Relaxed structures from a DFT study of interstitial Ag in In4AsP3 (P-43m)

They can include metastable forms and reference structures, such as a clean host or a free molecule. Learned potentials proposed many of the starting structures, and made any amorphous part.

A periodic cell (1 Ag, 6 As, 24 In and 18 P atoms, charge +1), relaxed in r2SCAN+rVV10 with forces of up to 0.14 eV/Å left:
49
Lattice="-5.9341 -5.9341 5.9341 -5.9341 5.9341 5.9341 -5.9341 0 -11.8683" pbc="T T T"
In -7.455 1.511 -7.447
As -5.918 0.028 -5.956
P -8.928 -2.941 -5.948
As -11.87 -0.001 -5.927
P -8.914 2.963 -5.945
In -10.454 -4.436 -4.442
In -7.432 -1.423 -4.43
In -10.37 1.512 -4.44
P -11.9 -2.956 -2.973
P -8.905 0.033 -2.962
P -2.959 0.006 -2.974
P -11.87 2.974 -2.982
P -5.928 2.963 -2.953
P -5.912 -2.939 -2.934
In -10.298 -1.571 -1.574
In -13.374 1.496 -1.558
In -4.377 -1.468 -1.463
In -7.43 1.51 -1.494
In -10.391 4.385 -1.477
In -7.438 -4.433 -1.421
P -8.907 -2.96 0.031
As -11.806 -0.044 -0.049
As -5.938 0 0.007
P -8.883 2.975 0.005
In -10.366 -4.429 1.524
In -13.366 -1.565 1.495
In -7.431 -1.502 1.517
In -1.519 -1.507 1.504
Ag -13.347 1.489 1.499
In -10.292 1.498 1.519
In -4.432 1.512 1.5
In -7.432 4.428 1.52
P -5.937 -2.977 2.963
P -14.863 -0.013 2.985
P -8.88 -0.009 2.989
P -2.963 0.01 2.953
P -5.932 2.961 2.967
In -7.448 -4.419 4.426
In -10.355 -1.508 4.428
In -4.461 -1.467 4.382
In -7.427 1.512 4.435
In -4.43 4.423 4.416
P -8.905 -2.969 5.931
As -11.851 -0.022 5.948
P -8.896 2.952 5.942
As -5.958 5.911 5.907
In -7.459 -1.498 7.426
In -10.364 1.507 7.441
P -8.914 -0.007 8.894

A periodic cell (1 Ag, 6 As, 24 In and 18 P atoms, charge -1), relaxed in r2SCAN+rVV10:
49
Lattice="-5.9341 -5.9341 5.9341 -5.9341 5.9341 5.9341 -5.9341 0 -11.8683" pbc="T T T"
In -7.422 1.513 -7.433
P -9.026 -2.83 -6.049
As -5.933 -0.023 -5.933
P -8.905 2.952 -5.933
As -11.841 5.918 -5.926
In -10.328 -4.421 -4.446
In -7.447 -1.517 -4.423
In -10.377 1.499 -4.423
In -13.341 4.431 -4.38
P -11.874 -3 -3.019
P -8.89 0.006 -2.982
P -2.897 0.067 -2.961
P -5.933 2.956 -2.964
P -5.824 -2.853 -2.859
P -11.917 2.886 -2.932
In -10.273 -1.641 -1.604
In -13.436 1.471 -1.459
In -7.465 1.527 -1.506
In -10.404 4.287 -1.452
In -4.323 -1.371 -1.422
As -11.777 -0.13 -0.091
P -8.871 -3.037 -0.02
As -5.949 0.05 0.02
P -8.9 2.926 0.072
In -10.363 -4.442 1.505
In -13.375 -1.528 1.508
In -7.468 -1.5 1.461
Ag -13.36 1.537 1.49
In -10.397 1.485 1.541
In -4.436 1.539 1.503
In -7.442 4.44 1.521
P -5.953 -2.924 2.912
P -2.945 0.067 2.919
P -14.908 -0.107 3.045
P -8.913 -0.022 2.965
P -5.955 2.966 2.976
In -4.512 -1.361 4.304
In -7.373 -4.395 4.442
In -10.337 -1.535 4.426
In -13.332 1.473 4.413
In -7.505 1.538 4.423
In -4.442 4.401 4.425
P -8.883 -2.97 5.933
As -11.835 -0.031 5.935
As -5.989 0.051 5.918
P -8.884 3.014 5.985
In -7.44 -1.493 7.432
In -10.359 1.521 7.444
P -8.926 -0.028 8.9

A periodic cell (1 Ag, 6 As, 24 In and 18 P atoms, atomic moments summing to 0.5 μB), relaxed in r2SCAN+rVV10 with forces of up to 0.14 eV/Å left:
49
Lattice="-5.9341 -5.9341 5.9341 -5.9341 5.9341 5.9341 -5.9341 0 -11.8683" pbc="T T T"
In -7.435 -1.507 -10.347
In -7.439 1.515 -7.436
P -8.959 -2.905 -5.98
As -5.922 0.002 -5.95
P -8.911 2.96 -5.937
In -10.409 -4.43 -4.448
In -7.436 -1.462 -4.425
In -10.377 1.509 -4.431
P -11.888 -2.971 -2.991
P -8.902 0.022 -2.972
P -2.935 0.037 -2.968
P -11.894 2.936 -2.958
P -5.927 2.96 -2.958
P -5.878 -2.909 -2.911
In -10.291 -1.598 -1.578
In -7.414 -4.445 -1.463
In -13.399 1.48 -1.516
In -7.45 1.524 -1.504
In -10.383 4.354 -1.481
In -4.365 -1.425 -1.448
As -11.799 -0.077 -0.059
P -8.884 -2.992 0.01
As -5.951 0.03 0.009
P -8.895 2.958 0.033
In -10.367 -4.435 1.507
In -13.37 -1.548 1.505
In -7.442 -1.494 1.496
Ag -13.358 1.521 1.498
In -10.338 1.49 1.528
In -4.435 1.515 1.504
In -7.441 4.431 1.527
P -5.938 -2.948 2.942
P -2.948 0.038 2.939
P -14.872 -0.032 2.998
P -8.903 -0.022 2.983
P -5.947 2.956 2.97
In -7.41 -4.41 4.429
In -10.34 -1.536 4.439
In -4.466 -1.423 4.356
In -7.472 1.52 4.43
In -4.437 4.405 4.415
P -8.887 -2.981 5.942
As -11.844 -0.035 5.943
As -5.958 0.026 5.926
As -5.935 5.907 5.917
P -8.896 2.983 5.96
In -7.447 -1.49 7.427
In -10.366 1.512 7.438
P -8.924 -0.017 8.894

A periodic cell (1 Ag, 6 As, 24 In and 18 P atoms, charge +1), relaxed in r2SCAN+rVV10 with forces of up to 0.30 eV/Å left:
49
Lattice="-5.9341 -5.9341 5.9341 -5.9341 5.9341 5.9341 -5.9341 0 -11.8683" pbc="T T T"
P -8.906 0.06 -8.89
In -7.441 1.592 -7.411
In -10.408 -1.487 -7.348
As -5.971 0.025 -5.954
P -8.925 -2.956 -5.929
P -8.95 3.007 -5.938
In -10.399 -4.405 -4.434
In -7.474 -1.469 -4.447
In -10.394 1.54 -4.439
In -13.322 4.457 -4.438
P -5.988 -2.953 -3.006
P -11.907 -2.935 -3.001
P -8.949 0.017 -2.999
P -3.004 0.023 -3.022
P -11.889 2.982 -2.963
In -4.469 -1.489 -1.598
In -7.538 1.588 -1.587
In -7.499 -4.389 -1.545
In -10.415 -1.472 -1.537
In -13.418 1.54 -1.526
In -10.397 4.463 -1.521
As -6.003 0.071 -0.078
P -8.963 -2.947 -0.045
As -11.916 0.029 -0.036
P -8.95 2.996 -0.019
In -10.409 -4.397 1.482
In -13.416 -1.458 1.481
In -7.546 -1.473 1.456
In -10.419 1.534 1.466
In -4.468 1.596 1.485
In -7.474 4.458 1.456
Ag -4.493 -1.521 1.6
P -11.91 -2.93 2.924
P -14.881 0.023 2.948
P -8.959 0.039 2.928
P -5.985 3.017 2.943
P -6.023 -2.985 2.983
In -7.554 -4.443 4.45
In -10.406 -1.48 4.38
In -7.458 1.508 4.356
In -4.466 4.445 4.411
As -5.958 -5.891 5.898
P -8.944 -2.908 5.908
As -11.922 0.02 5.871
As -5.993 0.053 5.936
P -8.917 2.978 5.894
In -7.481 -1.475 7.429
In -10.412 1.434 7.423
P -8.931 0.011 8.902

A periodic cell (1 Ag, 6 As, 24 In and 18 P atoms, charge +1), relaxed in r2SCAN+rVV10 with forces of up to 0.32 eV/Å left:
49
Lattice="-5.9341 -5.9341 5.9341 -5.9341 5.9341 5.9341 -5.9341 0 -11.8683" pbc="T T T"
As -5.972 0.024 -11.82
In -7.483 -1.491 -10.291
P -8.888 0.084 -8.888
In -10.35 -1.372 -7.408
In -7.428 1.571 -7.416
In -10.352 4.42 -7.422
P -8.869 -2.902 -5.894
As -11.87 0.086 -5.898
As -5.925 0.055 -5.93
P -8.881 3.019 -5.906
In -13.336 -1.497 -4.456
In -10.356 -4.391 -4.353
In -7.4 -1.415 -4.377
In -10.34 1.572 -4.4
P -14.791 0.034 -2.98
P -2.982 0.054 -2.981
P -11.839 3.037 -2.951
P -11.864 -2.91 -2.943
P -5.924 -2.915 -2.948
P -8.894 0.064 -2.945
In -7.438 -4.365 -1.502
In -10.345 -1.452 -1.505
In -4.426 -1.442 -1.508
In -13.277 1.55 -1.482
In -7.431 1.581 -1.502
In -10.339 4.48 -1.473
P -8.905 -2.923 -0.001
As -11.831 0.033 0.032
As -5.923 0.068 -0.008
P -8.889 3.015 0.02
In -7.507 -1.378 1.45
In -10.371 -4.361 1.509
In -13.365 -1.446 1.524
In -10.352 1.574 1.526
In -4.439 1.558 1.52
In -7.445 4.482 1.521
P -5.983 -2.845 2.928
P -11.862 -2.907 2.972
P -14.82 0.039 2.997
P -8.909 0.068 2.992
P -5.936 3.021 2.967
Ag -4.502 -4.356 4.295
In -7.519 -4.362 4.423
In -10.367 -1.452 4.429
In -7.425 1.563 4.425
As -11.888 0.036 5.927
P -8.878 3.043 5.914
P -8.925 -2.908 5.952
In -10.368 1.575 7.334

A periodic cell (1 Ag, 12 As, 48 In and 36 P atoms, charge +1), relaxed in r2SCAN+rVV10:
97
Lattice="5.9341 11.8683 5.9341 5.9341 5.9341 -11.8683 -5.9341 11.8683 -5.9341" pbc="T T T"
In 1.412 19.308 -16.296
P 2.939 17.777 -14.803
In 4.425 13.367 -13.372
In 4.431 25.255 -13.365
In 1.469 16.247 -13.334
In 4.429 19.31 -13.274
P 2.968 8.9 -11.87
As 0.004 11.868 -11.873
P -2.962 14.836 -11.867
P 2.978 14.826 -11.859
As 0.004 17.805 -11.86
As 5.927 23.738 -11.861
P 2.951 20.786 -11.842
In 4.427 10.362 -10.376
In 1.509 13.366 -10.367
In 7.438 13.386 -10.361
In -1.508 16.296 -10.366
In 7.44 25.235 -10.354
In 4.426 16.292 -10.35
In 1.504 19.305 -10.344
In 7.448 19.311 -10.348
In 4.431 22.234 -10.343
P 2.966 5.932 -8.899
P 5.914 8.916 -8.883
P 2.984 11.875 -8.912
P 8.884 11.889 -8.879
P 0.015 14.844 -8.915
P 5.936 14.836 -8.899
P 2.972 17.802 -8.897
P 0.003 20.771 -8.895
P 5.938 20.768 -8.897
P 2.965 23.736 -8.896
P 5.927 26.693 -8.905
In 1.577 10.295 -7.508
In -1.5 13.368 -7.51
In 4.427 7.425 -7.437
In 7.436 10.364 -7.432
In 4.441 13.372 -7.441
In 1.516 16.292 -7.445
In 7.445 16.293 -7.441
In 4.433 19.308 -7.438
In 10.354 19.309 -7.445
In 1.511 22.229 -7.437
In 7.444 22.229 -7.442
In 4.423 25.239 -7.438
As 0.059 11.814 -5.986
P -2.995 14.865 -5.956
As 0.023 17.82 -5.952
P 2.982 8.889 -5.925
As 5.936 11.87 -5.927
P 2.986 14.844 -5.943
P 8.898 14.835 -5.929
As 5.938 17.797 -5.94
P 2.973 20.768 -5.937
In 1.508 7.433 -4.434
In -1.499 10.288 -4.433
In 4.44 10.357 -4.426
Ag -1.484 13.362 -4.433
In 1.584 13.368 -4.426
In 7.444 13.374 -4.422
In 4.443 16.296 -4.424
In 10.352 16.29 -4.421
In -1.505 16.393 -4.422
In 1.517 19.319 -4.425
In 7.447 19.297 -4.439
In 4.435 22.228 -4.44
P -2.963 5.931 -2.966
P 2.978 5.941 -2.973
P 0.014 8.883 -2.955
P 2.987 11.853 -2.95
P 5.94 14.833 -2.963
P 2.981 17.808 -2.975
P 0.002 20.767 -2.966
P 5.936 20.757 -2.984
P 2.961 23.722 -2.982
P 0.03 14.868 -2.93
In 1.47 4.467 -1.554
In 4.427 7.45 -1.508
In 1.514 10.353 -1.505
In 4.443 13.375 -1.5
In 1.56 16.339 -1.46
In 7.444 16.293 -1.505
In 4.441 19.304 -1.509
In 1.51 22.223 -1.512
As 0.005 5.939 0.005
P 2.971 8.9 0.004
As 0.022 11.848 0.022
As 5.939 11.863 0.003
P 2.978 14.825 0.01
As 5.936 17.796 0.001
P 2.959 20.749 -0.011
In 4.431 10.362 1.509
In 7.444 13.375 1.498
In 4.431 16.294 1.51
P 2.97 11.862 2.969
P 5.932 14.823 2.961
As 5.915 11.846 5.916

The host's own cell (In4AsP3), relaxed in HSE06 with the lattice held:
{"group": "P-43m", "cell": {"a": 5.934}, "sites": [["As", "1a", 0, 0, 0], ["In", "4e", 0.254, 0.254, 0.254], ["P", "3c", 0, 0.5, 0.5]]}

A periodic cell (1 Ag, 6 As, 24 In and 18 P atoms, charge +1), relaxed in HSE06:
49
Lattice="-5.9341 -5.9341 5.9341 -5.9341 5.9341 5.9341 -5.9341 0 -11.8683" pbc="T T T"
In -7.46 1.509 -7.447
P -8.933 -2.938 -5.957
As -5.919 0.028 -5.955
As -11.872 0 -5.928
P -8.917 2.96 -5.946
In -10.46 -4.433 -4.439
In -7.435 -1.416 -4.431
In -10.368 1.511 -4.437
P -11.899 -2.959 -2.967
P -8.903 0.031 -2.961
P -2.959 0.007 -2.973
P -11.867 2.974 -2.985
P -5.924 2.96 -2.953
P -5.908 -2.935 -2.934
In -10.298 -1.57 -1.576
In -13.375 1.498 -1.573
In -4.374 -1.465 -1.461
In -7.429 1.511 -1.495
In -10.393 4.38 -1.472
In -7.435 -4.432 -1.412
As -11.809 -0.052 -0.052
P -8.906 -2.958 0.027
As -5.935 0.003 0.009
P -8.879 2.975 0.004
In -10.362 -4.427 1.522
In -13.37 -1.575 1.501
In -7.431 -1.5 1.517
In -1.518 -1.506 1.505
Ag -13.351 1.491 1.498
In -10.287 1.499 1.513
In -4.429 1.518 1.504
In -7.432 4.428 1.524
P -5.939 -2.976 2.961
P -14.869 -0.018 2.993
P -8.883 -0.009 2.986
P -2.966 0.008 2.953
P -5.934 2.961 2.968
In -7.448 -4.417 4.425
In -10.35 -1.512 4.427
In -4.467 -1.465 4.377
In -7.43 1.513 4.432
In -4.43 4.422 4.415
P -8.903 -2.97 5.932
P -8.894 2.954 5.942
As -5.957 5.912 5.908
As -11.846 -0.023 5.951
In -7.456 -1.501 7.428
In -10.362 1.511 7.444
P -8.914 -0.011 8.89

A periodic cell (1 Ag, 6 As, 24 In and 18 P atoms, net moment 1 μB), relaxed in HSE06:
49
Lattice="-5.9341 -5.9341 5.9341 -5.9341 5.9341 5.9341 -5.9341 0 -11.8683" pbc="T T T"
In -7.436 -1.503 -10.346
In -7.442 1.512 -7.442
P -8.965 -2.903 -5.987
As -5.923 0.007 -5.947
P -8.91 2.956 -5.94
In -10.413 -4.428 -4.442
In -7.439 -1.454 -4.425
In -10.375 1.507 -4.432
P -11.887 -2.971 -2.988
P -8.9 0.024 -2.969
P -2.932 0.033 -2.967
P -11.89 2.939 -2.966
P -5.928 2.955 -2.958
P -5.876 -2.906 -2.907
In -10.29 -1.596 -1.582
In -7.418 -4.441 -1.454
In -13.401 1.486 -1.534
In -7.446 1.52 -1.498
In -10.391 4.346 -1.472
In -4.359 -1.426 -1.448
As -11.803 -0.077 -0.063
P -8.888 -2.987 0.009
As -5.942 0.025 0.015
P -8.891 2.956 0.033
In -10.36 -4.433 1.512
In -13.372 -1.557 1.505
In -7.443 -1.498 1.498
Ag -13.36 1.52 1.495
In -10.33 1.494 1.527
In -4.431 1.523 1.506
In -7.438 4.43 1.526
P -5.942 -2.954 2.94
P -2.956 0.033 2.939
P -14.876 -0.044 3.006
P -8.897 -0.018 2.981
P -5.944 2.959 2.972
In -7.414 -4.409 4.429
In -10.345 -1.527 4.43
In -4.477 -1.427 4.351
In -7.464 1.52 4.431
In -4.436 4.408 4.418
P -8.894 -2.975 5.932
As -11.842 -0.029 5.946
As -5.959 0.019 5.929
As -5.935 5.911 5.919
P -8.892 2.981 5.959
In -7.45 -1.499 7.427
In -10.361 1.515 7.442
P -8.922 -0.022 8.891

A periodic cell (1 Ag, 6 As, 24 In and 18 P atoms, charge -1), relaxed in HSE06 with forces of up to 0.12 eV/Å left:
49
Lattice="-5.9341 -5.9341 5.9341 -5.9341 5.9341 5.9341 -5.9341 0 -11.8683" pbc="T T T"
In -7.422 1.513 -7.433
P -9.026 -2.83 -6.049
As -5.933 -0.023 -5.933
P -8.905 2.952 -5.933
As -11.841 5.918 -5.926
In -10.328 -4.421 -4.446
In -7.447 -1.517 -4.423
In -10.377 1.499 -4.423
In -13.341 4.431 -4.38
P -11.874 -3 -3.019
P -8.89 0.006 -2.982
P -2.897 0.067 -2.961
P -5.933 2.956 -2.964
P -5.824 -2.853 -2.859
P -11.917 2.886 -2.932
In -10.273 -1.641 -1.604
In -13.436 1.471 -1.459
In -7.465 1.527 -1.506
In -10.404 4.287 -1.452
In -4.323 -1.371 -1.422
As -11.777 -0.13 -0.091
P -8.871 -3.037 -0.02
As -5.949 0.05 0.02
P -8.9 2.926 0.072
In -10.363 -4.442 1.505
In -13.375 -1.528 1.508
In -7.468 -1.5 1.461
Ag -13.36 1.537 1.49
In -10.397 1.485 1.541
In -4.436 1.539 1.503
In -7.442 4.44 1.521
P -5.953 -2.924 2.912
P -2.945 0.067 2.919
P -14.908 -0.107 3.045
P -8.913 -0.022 2.965
P -5.955 2.966 2.976
In -4.512 -1.361 4.304
In -7.373 -4.395 4.442
In -10.337 -1.535 4.426
In -13.332 1.473 4.413
In -7.505 1.538 4.423
In -4.442 4.401 4.425
P -8.883 -2.97 5.933
As -11.835 -0.031 5.935
As -5.989 0.051 5.918
P -8.884 3.014 5.985
In -7.44 -1.493 7.432
In -10.359 1.521 7.444
P -8.926 -0.028 8.9

The host's own cell (In4AsP3), relaxed in DD-RSH-CAM with the lattice held:
{"group": "P-43m", "cell": {"a": 5.934}, "sites": [["As", "1a", 0, 0, 0], ["In", "4e", 0.254, 0.254, 0.254], ["P", "3c", 0, 0.5, 0.5]]}

A periodic cell (1 Ag, 6 As, 24 In and 18 P atoms, charge +1), relaxed in DD-RSH-CAM:
49
Lattice="-5.9341 -5.9341 5.9341 -5.9341 5.9341 5.9341 -5.9341 0 -11.8683" pbc="T T T"
In -7.461 1.51 -7.448
P -8.936 -2.935 -5.959
As -5.918 0.03 -5.956
As -11.872 0 -5.928
P -8.917 2.96 -5.946
In -10.461 -4.433 -4.439
In -7.436 -1.415 -4.431
In -10.368 1.511 -4.436
P -11.901 -2.959 -2.968
P -8.903 0.033 -2.96
P -2.959 0.007 -2.973
P -11.868 2.974 -2.986
P -5.924 2.96 -2.952
P -5.906 -2.932 -2.931
In -10.296 -1.572 -1.578
In -13.376 1.498 -1.574
In -4.372 -1.465 -1.461
In -7.429 1.512 -1.495
In -10.393 4.378 -1.471
In -7.436 -4.431 -1.411
As -11.806 -0.054 -0.055
P -8.906 -2.957 0.029
As -5.936 0.003 0.009
P -8.878 2.975 0.005
In -10.362 -4.426 1.523
In -13.371 -1.576 1.501
In -7.432 -1.501 1.518
In -1.519 -1.506 1.506
Ag -13.35 1.49 1.496
In -10.285 1.5 1.515
In -4.429 1.518 1.505
In -7.432 4.428 1.525
P -5.94 -2.977 2.961
P -14.871 -0.02 2.995
P -8.882 -0.009 2.987
P -2.965 0.009 2.952
P -5.933 2.961 2.968
In -7.448 -4.416 4.425
In -10.349 -1.513 4.426
In -4.467 -1.464 4.375
In -7.43 1.513 4.432
In -4.43 4.421 4.414
P -8.903 -2.971 5.932
P -8.893 2.953 5.942
As -5.958 5.911 5.907
As -11.846 -0.024 5.952
In -7.458 -1.502 7.428
In -10.361 1.512 7.444
P -8.915 -0.011 8.889

A periodic cell (1 Ag, 6 As, 24 In and 18 P atoms, net moment 1 μB), relaxed in DD-RSH-CAM:
49
Lattice="-5.9341 -5.9341 5.9341 -5.9341 5.9341 5.9341 -5.9341 0 -11.8683" pbc="T T T"
In -7.439 -1.503 -10.347
In -7.442 1.514 -7.441
P -8.966 -2.9 -5.989
As -5.921 0.004 -5.95
P -8.91 2.956 -5.941
In -10.414 -4.424 -4.439
In -7.441 -1.452 -4.424
In -10.373 1.51 -4.431
P -11.89 -2.969 -2.987
P -8.901 0.026 -2.967
P -2.932 0.034 -2.968
P -11.893 2.939 -2.968
P -5.927 2.956 -2.957
P -5.874 -2.904 -2.906
In -10.287 -1.599 -1.583
In -7.42 -4.438 -1.453
In -13.403 1.486 -1.538
In -7.448 1.524 -1.499
In -10.39 4.339 -1.474
In -4.356 -1.424 -1.448
As -11.802 -0.078 -0.064
P -8.889 -2.986 0.013
As -5.945 0.025 0.012
P -8.889 2.958 0.036
In -10.361 -4.433 1.513
In -13.373 -1.56 1.507
In -7.442 -1.498 1.5
Ag -13.358 1.519 1.494
In -10.325 1.494 1.528
In -4.432 1.52 1.506
In -7.436 4.431 1.529
P -5.941 -2.955 2.942
P -2.955 0.034 2.939
P -14.878 -0.044 3.008
P -8.897 -0.02 2.982
P -5.944 2.957 2.972
In -4.477 -1.424 4.348
In -7.415 -4.41 4.429
In -10.343 -1.528 4.431
In -7.465 1.519 4.43
In -4.436 4.407 4.417
P -8.894 -2.978 5.933
As -11.843 -0.029 5.945
As -5.957 0.02 5.93
As -5.934 5.911 5.92
P -8.893 2.98 5.957
In -7.451 -1.499 7.425
In -10.361 1.515 7.442
P -8.923 -0.024 8.89

A periodic cell (1 Ag, 6 As, 24 In and 18 P atoms, charge -1), relaxed in DD-RSH-CAM:
49
Lattice="-5.9341 -5.9341 5.9341 -5.9341 5.9341 5.9341 -5.9341 0 -11.8683" pbc="T T T"
In -7.41 -1.498 -10.323
In -7.423 1.511 -7.427
P -9.022 -2.833 -6.052
As -5.933 -0.033 -5.933
P -8.905 2.955 -5.934
In -10.33 -4.412 -4.436
In -7.457 -1.513 -4.415
In -10.373 1.505 -4.422
P -11.886 -2.998 -3.016
P -8.895 0.012 -2.975
P -2.9 0.067 -2.966
P -5.928 2.956 -2.965
P -5.824 -2.853 -2.86
P -11.92 2.89 -2.942
In -10.277 -1.642 -1.606
In -13.437 1.475 -1.478
In -7.462 1.532 -1.507
In -4.315 -1.378 -1.424
In -10.403 4.272 -1.449
As -11.784 -0.12 -0.084
P -8.876 -3.026 -0.01
As -17.774 -0.006 0.013
As -5.947 0.047 0.013
P -8.892 2.925 0.077
In -10.366 -4.443 1.502
In -13.378 -1.537 1.513
In -7.46 -1.498 1.465
Ag -13.359 1.533 1.488
In -10.383 1.488 1.546
In -4.435 1.537 1.501
In -7.436 4.44 1.525
P -5.952 -2.932 2.914
P -2.941 0.069 2.918
P -14.912 -0.112 3.049
P -8.907 -0.025 2.968
P -5.95 2.963 2.979
In -4.509 -1.364 4.296
In -7.379 -4.399 4.44
In -10.341 -1.529 4.427
In -13.346 1.486 4.415
In -7.496 1.531 4.424
In -4.442 4.407 4.428
P -8.887 -2.973 5.928
As -11.845 -0.022 5.932
As -5.98 0.045 5.922
P -8.879 3.005 5.983
In -7.445 -1.496 7.426
In -10.36 1.518 7.441
P -8.927 -0.029 8.894
